formula  symmetry  system  method  remark  result
Ti3Mg2  R-3m  biaxial ε_∥ = -2.4%, (0001) plane  EAM (force field)  -  energy relative to the unstrained cell 16.02 meV/atom; mean in-plane stress, positive in tension -5.720 GPa
SnMgSe2  P6_3mc  uniaxially strained by +1.6% along [1-100]  rVV10  -  energy relative to the unstrained cell 0.725 meV/atom; uniaxial stress, positive in tension 0.492 GPa
HfZr2Co3Zn3In3  Imm2  (001) in-plane biaxial strain of +1.5%, no out-of-plane cell relaxation  r2SCAN+SOC  -  energy relative to the unstrained cell 6.233 meV/atom; mean in-plane stress, positive in tension 4.006 GPa
3R-MoTe2  R3m  +3% biaxial strain in the (0001) plane  DFT-LDA  -  energy relative to the unstrained cell 19.88 meV/atom; mean in-plane stress, positive in tension 4.286 GPa
delafossite CuInO2  R-3m  +1.5% uniaxial strain along [11-20], other dimensions held  MACE-MPA-0 (machine-learned potential)  -  energy relative to the unstrained cell 1.449 meV/atom; uniaxial stress, positive in tension 2.134 GPa
LiNbO2  P63/mmc  +2.4% biaxial strain in the (11-20) plane, other dimensions held  DFT (PBEsol)  -  energy relative to the unstrained cell 11.54 meV/atom; mean in-plane stress, positive in tension 8.324 GPa
B3 zinc oxide  -  uniaxially strained by -2.4% along [110]  DFT (PBEsol)  -  energy relative to the unstrained cell 2.738 meV/atom; uniaxial stress, positive in tension -2.704 GPa
ZnIn4N4S  R3m  -1% biaxial strain in the (0001) plane  r2SCAN meta-GGA  -  energy relative to the unstrained cell 2.639 meV/atom; mean in-plane stress, positive in tension -2.622 GPa
NaAg3HfS4  P-43m  sheared by +1.12% between the [001] and [110] axes  MACE-MPA-0+D3(BJ) (machine-learned potential)  -  energy relative to the unstrained cell 0.093 meV/atom; shear stress 0.108 GPa
ScGaAl2N4  Pmm2  biaxial ε_∥ = +4.5%, (001) plane  vdW-DF2  -  energy relative to the unstrained cell 29.25 meV/atom; mean in-plane stress, positive in tension 8.025 GPa
Mg3ZnO4  Cmmm  biaxial ε_∥ = +2.4%, (001) plane  DFT (PBEsol)  -  energy relative to the unstrained cell 11.02 meV/atom; mean in-plane stress, positive in tension 8.065 GPa
Mg2Cd3S4Se  Imm2  biaxial ε_∥ = -0.75%, (001) plane  DFT (PBEsol)  -  energy relative to the unstrained cell 0.406 meV/atom; mean in-plane stress, positive in tension -0.357 GPa
antifluorite dimagnesium carbide  -  (110) in-plane biaxial strain of +2.25%, no out-of-plane cell relaxation  r2SCAN+D4  -  energy relative to the unstrained cell 10.01 meV/atom; mean in-plane stress, positive in tension 5.117 GPa
aluminum  Fm-3m  -3.6% axial strain along [111] at fixed cross-section  HSE06 hybrid DFT  doubtful  energy relative to the unstrained cell 10.34 meV/atom
MgBiSbF12  P1  (001) in-plane biaxial strain of +3%, no out-of-plane cell relaxation  r2SCAN+D3(BJ)  -  energy relative to the unstrained cell 4.713 meV/atom; mean in-plane stress, positive in tension 1.746 GPa
rock-salt cadmium sulphide  Fm-3m  uniaxially strained by +0.5% along [111]  PBEsol+D3(BJ)  -  energy relative to the unstrained cell 0.115 meV/atom; uniaxial stress, positive in tension 0.462 GPa
SnPb3F4Br4  Cm  uniaxially strained by -0.8% along [010]  optB88-vdW  doubtful: the cells may differ in a second way, such as a distortion that only some of them made, so their differences needn't come from the stated change  energy relative to the unstrained cell 0.150 meV/atom; uniaxial stress, positive in tension -0.389 GPa
YBi3O4Se2  Amm2  biaxial ε_∥ = -1%, (001) plane  DFT (PBEsol)  -  energy relative to the unstrained cell 2.431 meV/atom; mean in-plane stress, positive in tension -2.212 GPa
SrRu2O6  P-31m  sheared by +1.5% between the [1-100] and [0001] axes  vdW-DF3-opt2  -  energy relative to the unstrained cell 0.401 meV/atom; shear stress 0.622 GPa
MgRh5  P-62m  biaxial ε_∥ = +1%, (0001) plane  MACE-MPA-0 (machine-learned potential)  -  energy relative to the unstrained cell 3.272 meV/atom; mean in-plane stress, positive in tension 3.555 GPa
Bi4Sb2S3  P-3m1  biaxial ε_∥ = +2.25%, (0001) plane  rVV10  -  energy relative to the unstrained cell 7.781 meV/atom; mean in-plane stress, positive in tension 1.819 GPa
alpha-B  R-3m  -1.2% biaxial strain in the (0001) plane  r2SCAN+D4  -  energy relative to the unstrained cell 3.873 meV/atom; mean in-plane stress, positive in tension -7.424 GPa
TiIr  Cmmm  biaxial ε_∥ = +1.5%, (001) plane  MACE-MPA-0 (machine-learned potential)  -  energy relative to the unstrained cell 8.176 meV/atom; mean in-plane stress, positive in tension 5.820 GPa
zinc cyanamide  R-3m  biaxial ε_∥ = -0.8%, (11-20) plane  PET-MAD-S 1.6 (machine-learned potential)  -  energy relative to the unstrained cell 1.114 meV/atom; mean in-plane stress, positive in tension -2.166 GPa
SrCu3O4  Cmmm  -1.5% uniaxial strain along [010]  MACE-MPA-0 (machine-learned potential)  -  energy relative to the unstrained cell 2.216 meV/atom; uniaxial stress, positive in tension -3.421 GPa
VRhZn  P4/nmm  -2% biaxial strain in the (001) plane  PET-OMAD-S (machine-learned potential)  -  energy relative to the unstrained cell 5.417 meV/atom; mean in-plane stress, positive in tension -3.258 GPa
Cs2ThBr5I  I4mm  +1.6% uniaxial strain along [100]  DFT (PBEsol)  -  energy relative to the unstrained cell 0.384 meV/atom; uniaxial stress, positive in tension 0.185 GPa
Ga2PAs  P3m1  biaxial ε_∥ = -0.5%, (0001) plane  DFT (PBEsol)  -  energy relative to the unstrained cell 0.803 meV/atom; mean in-plane stress, positive in tension -0.934 GPa
In5NP3As  Imm2  -3% axial strain along [100] at fixed cross-section  r2SCAN+D3(BJ)  -  energy relative to the unstrained cell 9.329 meV/atom; uniaxial stress, positive in tension -4.330 GPa
InAlP2  P3m1  uniaxially strained by -1.5% along [0001]  r2SCAN meta-GGA  -  energy relative to the unstrained cell 2.436 meV/atom; uniaxial stress, positive in tension -2.248 GPa
Pb2Sn2HgS5  Cm  (010) in-plane biaxial strain of +1.5%, no out-of-plane cell relaxation  DFT (PBEsol)  -  energy relative to the unstrained cell 4.133 meV/atom; mean in-plane stress, positive in tension 1.710 GPa
Se4O9  R-3  (0001) in-plane biaxial strain of -3%, no out-of-plane cell relaxation  r2SCAN+D3(BJ)  -  energy relative to the unstrained cell 9.235 meV/atom; mean in-plane stress, positive in tension -4.915 GPa